Crystal  Space group  Theory  Volume per atom [Å^3/atom]
BaCu2Ga  R-3m  DFT-PBEsol  22.1
Bi7SbS12  Pm  r2SCAN+D3(BJ)  24.9